formula, symmetry, case, functional, remark, result
c-Si, -, "B_Si–C_i, energetically preferred configuration in each charge state", DD-r2SCAN, -, "relaxation volume ΔV_rel of the -1 charge state, Fermi energy at the valence band edge -3.9 Å³; relaxation volume ΔV_rel of the -1 charge state, Fermi energy at the conduction band edge -1.1 Å³; lower bound over defect orientations of the formation energy change per unit tensile biaxial strain in the (001) plane, charge -1, Fermi level at VBM -62 meV/%; largest (most positive) strain derivative of the formation energy among defect orientations, (001) biaxial tension, charge state -1, Fermi level at the valence band maximum 216 meV/%; strain sensitivity of the defect formation energy under [110] uniaxial tensile stress, signed minimum over orientations (q = -1, Fermi level at VBM) -29 meV/%; formation energy change per unit tensile strain under [110] uniaxial stress, highest value over orientations, q = -1, EF at the valence band maximum 125 meV/%"
zinc-blende SiGe, -, "Os_Si, alloy with ordered site occupancies, energetically preferred defect structure taken separately for each charge", HSE06, the same atoms are lower as another defect; not checked against measurements, "relaxation volume in charge state 0 0.1 Å³; biaxial strain coefficient of the formation energy, (001) plane, tensile strain positive, charge state q = 0 -1 meV/%; ∂E_form/∂ε for [110] uniaxial loading with free lateral relaxation, tensile strain positive, charge 0 0 meV/%"
beta-Si3N4, P63/m, "Y_Si, energetically preferred configuration in each charge state", r²SCAN, not checked against measurements, relaxation volume in charge state 0 17.5 Å³
monoclinic ZrO2, -, "Sr_Zr, energetically preferred configuration in each charge state", DD-r2SCAN, not checked against measurements, "relaxation volume ΔV_rel of the -2 charge state, Fermi energy at the valence band edge 14.5 Å³; relaxation volume ΔV_rel of the -2 charge state, Fermi energy at the conduction band edge 13.9 Å³; formation energy shift per percent of tensile biaxial (001) strain, q = -2, at EF = EV -313 meV/%; strain derivative of the defect formation energy under uniaxial tension along [100], charge state -2, Fermi level at the VBM -150 meV/%"
A-type La2O3, -, "Sn_La, energetically preferred configuration in each charge state", DD-r2SCAN, not checked against measurements, "relaxation volume ΔV_rel of the +1 charge state, Fermi energy at the valence band edge -2.7 Å³; relaxation volume ΔV_rel of the +1 charge state, Fermi energy at the conduction band edge -2.2 Å³; formation energy shift per percent of tensile biaxial (001) strain, q = +1, at EF = EV 171 meV/%; strain sensitivity of the defect formation energy under [100] uniaxial tensile stress, signed minimum over orientations (q = +1, Fermi level at VBM) 33 meV/%; formation energy change per unit tensile strain under [100] uniaxial stress, highest value over orientations, q = +1, EF at the valence band maximum 33 meV/%"
wurtzite GaN, P63mc, "interstitial Ti, in its lowest form at each charge", HSE06, not checked against measurements, "relaxation volume ΔV_rel of the +3 charge state, Fermi energy at the valence band edge 16.4 Å³; relaxation volume ΔV_rel of the +3 charge state, Fermi energy at the conduction band edge 34.7 Å³; formation energy shift per percent of tensile biaxial (001) strain, q = +3, at EF = EV -399 meV/%; strain derivative of the defect formation energy under uniaxial tension along [100], charge state +3, Fermi level at the VBM -135 meV/%"
cubic Al1 Zr3, Pm-3m, N_i, r²SCAN, -, relaxation volume V_rel calculated with a supercell of 216 lattice sites 7.6 Å³; d_min(defect–Zr) 2.23 Å
cubic Y2O3, Ia-3, "interstitial Na, in the lowest form on its migration path", HSE06, a rival form or path lies close; not checked against measurements, "relaxation volume ΔV_rel of the +1 charge state, Fermi energy at the valence band edge 6.8 Å³; relaxation volume ΔV_rel of the +1 charge state, Fermi energy at the conduction band edge 11.4 Å³"